- amorphous In-Ga-O with In:Ga = 3:1, O atom (bonded to 2 In and 1 Ga; 3.38 Å from the defect) at interstitial H (charge -1; as H on metal; nearest metals Ga at 1.6 Å, In at 2.4 Å, In at 3.1 Å, In at 3.3 Å and Ga at 3.6 Å): DFT (r2SCAN) (remark: such values missed their lab check; a learned potential made the glass; usually not the lowest form at this charge; includes a lasting rearrangement of the glass) ¹⁷O C_Q 5.92 MHz, electric field gradient asymmetry parameter 0.42
- amorphous multicomponent oxide with In, Ga and Zn cations in a mole ratio of 1:3:2, O atom (bonded to 1 Ga and 3 Zn; 2.83 Å from the defect) at an O vacancy (charge 0; the missing O was bonded to 1 Ga and 3 Zn; nearest metals Zn at 1.2 Å, Ga at 1.4 Å, Zn at 3.0 Å, Zn at 3.2 Å and Ga at 3.2 Å): DFT (r2SCAN) (remark: such values missed their lab check; a learned potential made the glass; includes a lasting rearrangement of the glass) ¹⁷O C_Q -2.53 MHz, electric field gradient asymmetry parameter 0.58
- amorphous Ga-Zn oxide (Ga:Zn = 1:5), O atom (bonded to 1 Ga and 3 Zn at 1.93 to 2.05 Å), defect-free, quenched sample 3: HSE06 on r²SCAN geometries (remark: such values missed their lab check; a learned potential made the glass) ¹⁷O C_Q -2.40 MHz
- amorphous multicomponent oxide with In, Ga and Zn cations in a mole ratio of 3:2:1, O atom (bonded to 2 In, 1 Ga and 1 Zn; 2.76 Å from the defect) at an O vacancy holding one H (charge -1; as H on metal; the missing O was bonded to 1 In, 1 Ga and 1 Zn; nearest metals In at 1.9 Å, Ga at 2.0 Å, Zn at 2.4 Å, In at 2.5 Å and Ga at 3.0 Å): DFT (r2SCAN) (remark: such values missed their lab check; a learned potential made the glass; it may ionize in a larger cell; metals trap two of the electrons, and in HSE06 such forms are almost never as stable as charge +1; includes a lasting rearrangement of the glass) ¹⁷O C_Q -3.01 MHz, electric field gradient asymmetry parameter 0.59
- amorphous In-Zn oxide (In:Zn = 1:1), O atom (bonded to 2 In and 1 Zn; to 2 In and 2 Zn without the defect; 2.83 Å from the defect) at an O vacancy holding one H (charge +1; as H on metal; the missing O was bonded to 3 In and 1 Zn; nearest metals Zn at 1.8 Å, In at 2.2 Å, In at 2.3 Å, In at 2.8 Å and In at 2.9 Å): DFT (r2SCAN) (remark: such values missed their lab check; a learned potential made the glass) ¹⁷O C_Q -4.78 MHz, electric field gradient asymmetry parameter 0.86
- amorphous Ga-Zn-O with Ga:Zn = 1:1, O atom (bonded to 1 Ga and 2 Zn; 3.78 Å from the defect) at an O vacancy (charge 0; the missing O was bonded to 2 Ga and 1 Zn; nearest metals Zn at 1.5 Å, Ga at 1.6 Å, Ga at 2.5 Å, Zn at 3.0 Å and Ga at 3.3 Å): HSE06 on r²SCAN geometries (remark: such values missed their lab check; a learned potential made the glass) ¹⁷O C_Q 5.05 MHz
- amorphous In-Ga-Zn oxide (In:Ga:Zn = 1:1:2), O atom (bonded to 2 In and 2 Zn; 3.29 Å from the defect) at an O vacancy (charge 0; the missing O was bonded to 2 In, 1 Ga and 1 Zn; nearest metals Ga at 1.6 Å, In at 1.9 Å, Zn at 2.3 Å, In at 2.7 Å and Ga at 3.0 Å): DFT (r2SCAN) (remark: such values missed their lab check; a learned potential made the glass; includes a lasting rearrangement of the glass) ¹⁷O C_Q 1.53 MHz, electric field gradient asymmetry parameter 0.76
- amorphous multicomponent oxide with In, Ga and Zn cations in a mole ratio of 10:1:1, O atom (bonded to 2 In, 1 Ga and 1 Zn at 1.89 to 2.42 Å), melt-quench model no. 6, without defects: HSE06 on r²SCAN geometries (remark: such values missed their lab check; a learned potential made the glass) ¹⁷O C_Q 4.20 MHz
- amorphous In-Ga-Zn oxide (In:Ga:Zn = 2:3:1), O atom (bonded to 2 In, 1 Ga and 1 Zn; 2.45 Å from the defect) at an O vacancy with one H 2.6 Å away (charge -1; as H on metal; the missing O was bonded to 3 In; the metals nearest to the vacant site are In at 1.5 Å, In at 2.0 Å, In at 2.3 Å, Ga at 3.1 Å and Zn at 3.2 Å): LAK on r²SCAN geometries (remark: such values missed their lab check; a learned potential made the glass; metals trap two of the electrons, and in HSE06 such forms are almost never as stable as charge +1) ¹⁷O C_Q 3.83 MHz
- amorphous In-Ga-Zn oxide (In:Ga:Zn = 5:1:6), O atom (bonded to 2 In and 1 Zn; 3.33 Å from the defect) at an O vacancy (charge +2; the missing O was bonded to 4 Zn; nearest metals Zn at 2.5 Å, Zn at 2.6 Å, Zn at 2.6 Å, Zn at 2.9 Å and Zn at 3.0 Å): LAK on r²SCAN geometries (remark: such values missed their lab check; a learned potential made the glass) ¹⁷O C_Q 4.45 MHz
- amorphous Ga-Zn-O with Ga:Zn = 2:1, O atom (bonded to 2 Ga and 1 Zn; 3.82 Å from the defect) at an O vacancy holding one H (charge -1; as H on metal; the missing O was bonded to 3 Ga; nearest metals Ga at 1.7 Å, Ga at 1.8 Å, Ga at 2.2 Å, Zn at 2.9 Å and Ga at 3.1 Å): DFT (r2SCAN) (remark: such values missed their lab check; a learned potential made the glass; metals trap two of the electrons) ¹⁷O C_Q 5.29 MHz, electric field gradient asymmetry parameter 0.67
- a-InGaZnO4, O atom (bonded to 2 In and 1 Zn; 2.97 Å from the defect) at an O vacancy holding one H (charge -1; as H on metal; the missing O was bonded to 1 In, 2 Ga and 1 Zn; nearest metals Zn at 1.9 Å, Ga at 1.9 Å, In at 2.5 Å, Ga at 2.9 Å and Ga at 3.1 Å): HSE06 on r²SCAN geometries (remark: such values missed their lab check; a learned potential made the glass; it may ionize in a larger cell; metals trap two of the electrons, and in HSE06 such forms are almost never as stable as charge +1; includes a lasting rearrangement of the glass) ¹⁷O C_Q 5.23 MHz
- amorphous In-Zn oxide (In:Zn = 5:1), O atom (bonded to 4 In; 3.37 Å from the defect) at an O vacancy with one H 2.8 Å away (charge -1; as H on metal; the missing O was bonded to 3 In; the metals nearest to the vacant site are In at 1.5 Å, In at 1.9 Å, In at 2.3 Å, In at 2.8 Å and In at 3.4 Å): HSE06 on r²SCAN geometries (remark: such values missed their lab check; a learned potential made the glass; metals trap two of the electrons, and in HSE06 such forms are almost never as stable as charge +1) ¹⁷O C_Q 1.00 MHz
- amorphous In-Ga-Zn oxide (In:Ga:Zn = 2:1:2), O atom (bonded to 2 In, 1 Ga and 1 Zn; 3.46 Å from the defect) at an O vacancy holding two H (charge 0; as two H on metals; the missing O was bonded to 3 In and 1 Zn; nearest metals In at 2.0 Å, Zn at 2.1 Å, In at 2.2 Å, In at 2.3 Å and Zn at 3.6 Å): LAK on r²SCAN geometries (remark: such values missed their lab check; a learned potential made the glass) ¹⁷O C_Q -2.10 MHz
- amorphous In-Ga-O with In:Ga = 1:5, O atom (bonded to 1 In and 2 Ga; 2.83 Å from the defect) at interstitial H (charge -1; as H on metal; nearest metals Ga at 1.5 Å, Ga at 2.6 Å, Ga at 2.7 Å, In at 2.8 Å and Ga at 3.1 Å): DFT (r2SCAN) (remark: such values missed their lab check; a learned potential made the glass; usually not the lowest form at this charge; includes a lasting rearrangement of the glass) ¹⁷O C_Q 3.05 MHz, electric field gradient asymmetry parameter 0.43
- amorphous In-Ga-Zn oxide (In:Ga:Zn = 3:1:1), O atom (bonded to 1 In, 1 Ga and 2 Zn; 3.40 Å from the defect) at an O vacancy with one H 2.8 Å away (charge -1; as H on metal; the missing O was bonded to 3 In; the metals nearest to the vacant site are In at 1.6 Å, In at 1.8 Å, In at 2.3 Å, In at 3.2 Å and Ga at 3.6 Å): HSE06 on r²SCAN geometries (remark: such values missed their lab check; a learned potential made the glass; it may ionize in a larger cell; metals trap two of the electrons, and in HSE06 such forms are almost never as stable as charge +1) ¹⁷O C_Q 2.42 MHz
- amorphous In-Ga-O with In:Ga = 2:1, O atom (bonded to 1 In and 2 Ga at 1.84 to 2.25 Å), melt-quench model no. 4, without defects: DFT (r2SCAN) (remark: such values missed their lab check; a learned potential made the glass) ¹⁷O C_Q 4.78 MHz, electric field gradient asymmetry parameter 0.79
- amorphous In-Ga-Zn oxide (In:Ga:Zn = 1:4:1), O atom (bonded to 3 Ga; 2.88 Å from the defect) at an O vacancy holding one H (charge +1; as H on metal; the missing O was bonded to 3 Ga; nearest metals Ga at 1.7 Å, Ga at 1.9 Å, Ga at 2.4 Å, Ga at 3.6 Å and Ga at 3.8 Å): DFT (r2SCAN) (remark: such values missed their lab check; a learned potential made the glass) ¹⁷O C_Q 4.92 MHz, electric field gradient asymmetry parameter 0.69
- amorphous In-Zn-O with In:Zn = 1:5, O atom (bonded to 2 In and 2 Zn; 3.99 Å from the defect) at an O vacancy (charge 0; the missing O was bonded to 1 In and 3 Zn; nearest metals Zn at 1.7 Å, Zn at 1.9 Å, Zn at 2.0 Å, In at 2.6 Å and Zn at 3.1 Å): HSE06 on r²SCAN geometries (remark: such values missed their lab check; a learned potential made the glass; it may ionize in a larger cell) ¹⁷O C_Q -2.83 MHz
- a-Ga2O3, O atom (bonded to 3 Ga at 1.81 to 1.96 Å), melt-quench model no. 8, without defects: DFT (r2SCAN) (remark: such values missed their lab check; a learned potential made the glass) ¹⁷O C_Q 5.80 MHz, electric field gradient asymmetry parameter 0.40
- amorphous In-Ga-O with In:Ga = 1:1, O atom (bonded to 3 Ga; 1.54 Å from the defect) at interstitial H (charge -1; as a hydroxyl; nearest metals Ga at 2.3 Å, Ga at 2.6 Å, In at 2.6 Å, Ga at 2.7 Å and In at 2.7 Å): HSE06 on r²SCAN geometries (remark: such values missed their lab check; a learned potential made the glass; metals trap two of the electrons, and in HSE06 such forms are almost never as stable as charge +1; includes a lasting rearrangement of the glass) ¹⁷O C_Q 4.77 MHz
- amorphous In-Zn-O with In:Zn = 2:1, O atom (neighbours In at 2.11 Å (which has 4 O), In at 2.18 Å (6 O), In at 2.19 Å (5 O), In at 2.23 Å (5 O); 2.67 Å from the defect) at an O vacancy holding one H (charge -1; as H on metal; the missing O was bonded to 3 In; nearest metals In at 1.7 Å, In at 1.9 Å, In at 2.2 Å, In at 3.3 Å and In at 3.7 Å): LAK on r²SCAN geometries (remark: such values missed their lab check; a learned potential made the glass; it may ionize in a larger cell; metals trap two of the electrons, and in HSE06 such forms are almost never as stable as charge +1) ¹⁷O C_Q 1.81 MHz, electric field gradient asymmetry parameter 0.43
- amorphous multicomponent oxide with In, Ga and Zn cations in a mole ratio of 1:2:1, O atom (bonded to 1 In, 1 Ga and 1 Zn; 2.74 Å from the defect) at an O vacancy holding two H (charge 0; as two H on metals; the missing O was bonded to 2 Ga and 1 Zn; nearest metals Zn at 1.7 Å, Ga at 1.9 Å, Ga at 2.1 Å, Ga at 3.1 Å and Zn at 3.3 Å): LAK on r²SCAN geometries (remark: such values missed their lab check; a learned potential made the glass) ¹⁷O C_Q 4.58 MHz
- a-In2O3, O atom (bonded to 4 In at 2.10 to 2.31 Å) (the higher in coupling of 2 such), melt-quench model no. 5, without defects: DFT (r2SCAN) (remark: such values missed their lab check; a learned potential made the glass) ¹⁷O C_Q 3.56 MHz, electric field gradient asymmetry parameter 0.47
- amorphous In-Zn-O with In:Zn = 1:2, O atom (bonded to 2 In and 1 Zn at 1.93 to 2.12 Å), melt-quench model no. 7, without defects: HSE06 on r²SCAN geometries (remark: such values missed their lab check; a learned potential made the glass; the sign means little, as η is near 1) ¹⁷O C_Q 5.44 MHz
- amorphous In-Ga-O with In:Ga = 1:2, O atom (bonded to 3 Ga at 1.87 to 1.92 Å), melt-quench model no. 4, without defects: DFT (r2SCAN) (remark: such values missed their lab check; a learned potential made the glass) ¹⁷O C_Q 5.42 MHz, electric field gradient asymmetry parameter 0.36
- amorphous In-Ga-Zn oxide (In:Ga:Zn = 4:1:1), O atom (bonded to 2 In, 1 Ga and 1 Zn; 3.44 Å from the defect) at interstitial H (charge -1; as H on metal; nearest metals In at 1.8 Å, Zn at 2.0 Å, In at 2.6 Å, Ga at 3.0 Å and Ga at 3.2 Å): HSE06 on r²SCAN geometries (remark: such values missed their lab check; a learned potential made the glass; usually not the lowest form at this charge) ¹⁷O C_Q 3.76 MHz
- amorphous In-Ga-Zn oxide (In:Ga:Zn = 2:1:3), O atom (bonded to 1 In, 1 Ga and 1 Zn; 1.76 Å from the defect) at interstitial H (charge -1; as a hydroxyl; nearest metals Zn at 2.4 Å, Ga at 2.4 Å, In at 2.6 Å, In at 2.8 Å and Zn at 3.0 Å): HSE06 on r²SCAN geometries (remark: such values missed their lab check; a learned potential made the glass; metals trap two of the electrons, and in HSE06 such forms are almost never as stable as charge +1) ¹⁷O C_Q 4.08 MHz
- amorphous In-Zn-O with In:Zn = 1:3, O atom (bonded to 1 In and 3 Zn; 3.80 Å from the defect) at an O vacancy (charge 0; the missing O was bonded to 2 In and 1 Zn; nearest metals Zn at 1.2 Å, In at 1.9 Å, In at 2.1 Å, Zn at 3.2 Å and Zn at 3.4 Å): LAK on r²SCAN geometries (remark: such values missed their lab check; a learned potential made the glass; the sign means little, as η is near 1) ¹⁷O C_Q -1.39 MHz
- amorphous Ga-Zn-O with Ga:Zn = 5:1, O atom (bonded to 3 Ga at 1.84 to 1.94 Å), melt-quench model no. 6, without defects: DFT (r2SCAN) (remark: such values missed their lab check; a learned potential made the glass) ¹⁷O C_Q 5.91 MHz, electric field gradient asymmetry parameter 0.65
- amorphous Ga-Zn oxide (Ga:Zn = 1:2), O atom (bonded to 1 Ga and 2 Zn; 3.50 Å from the defect) at an O vacancy holding one H (charge -1; as H on metal; the missing O was bonded to 3 Ga; nearest metals Ga at 1.5 Å, Ga at 1.9 Å, Ga at 2.0 Å, Zn at 2.5 Å and Zn at 3.4 Å): DFT (r2SCAN) (remark: such values missed their lab check; a learned potential made the glass; it may ionize in a larger cell; metals trap two of the electrons, and in HSE06 such forms are almost never as stable as charge +1) ¹⁷O C_Q 5.78 MHz, electric field gradient asymmetry parameter 0.27
- amorphous multicomponent oxide with In, Ga and Zn cations in a mole ratio of 1:3:6, O atom (bonded to 1 In and 2 Zn; 3.72 Å from the defect) at an O vacancy with one H 2.4 Å away (charge -1; as H on metal; the missing O was bonded to 2 In, 1 Ga and 1 Zn; the metals nearest to the vacant site are In at 1.7 Å, Ga at 1.9 Å, Zn at 2.3 Å, In at 2.6 Å and Zn at 3.4 Å): LAK on r²SCAN geometries (remark: such values missed their lab check; a learned potential made the glass; it may ionize in a larger cell; metals trap two of the electrons, and in HSE06 such forms are almost never as stable as charge +1) ¹⁷O C_Q 4.13 MHz